DFT-r2SCAN predicts that Mg3Rh4Ge (space group R-3m, rhombohedral) has a Rh–Ge nearest-neighbor distance of 2.53 Å and a Mg–Rh nearest-neighbor distance of 2.60 Å.

DFT-r2SCAN predicts that TiCo2Zn (space group Fm-3m, cubic) has a Co–Zn nearest-neighbor distance of 2.51 Å and a Ti–Co nearest-neighbor distance of 2.51 Å.

DFT-r2SCAN predicts that Sr2NiPd3Sb4 (space group P-4m2, tetragonal) has a Ni–Sb nearest-neighbor distance of 2.64 Å, a Pd–Sb nearest-neighbor distance of 2.64 Å and a Sr–Ni nearest-neighbor distance of 3.45 Å.

DFT-r2SCAN predicts that Y8Ge5Sb (space group I-4, tetragonal) has an Y–Ge nearest-neighbor distance of 2.87 Å and an Y–Sb nearest-neighbor distance of 3.04 Å.

DFT-r2SCAN predicts that BaMgZn2Ga (space group Imm2) has a Zn–Ga nearest-neighbor distance of 2.61 Å, a Mg–Ga nearest-neighbor distance of 2.73 Å and a Ba–Zn nearest-neighbor distance of 3.51 Å.

r2SCAN+rVV10 predicts that C16H21ClNRu (space group P-1) has a N–H nearest-neighbor distance of 1.02 Å, a H–C nearest-neighbor distance of 1.08 Å, a shortest C–C distance of 1.39 Å, a N–Ru nearest-neighbor distance of 2.08 Å and a H–Cl nearest-neighbor distance of 2.39 Å.

DFT-r2SCAN gives FrOs2O6 (space group Fd-3m) an Os–O nearest-neighbor distance of 1.91 Å and a Fr–O nearest-neighbor distance of 3.17 Å.

r2SCAN+rVV10 gives CaPbSn2S4 (space group P2/m, monoclinic) a Ca–S nearest-neighbor distance of 2.86 Å, a Sn–S nearest-neighbor distance of 2.87 Å and a Pb–S nearest-neighbor distance of 2.95 Å.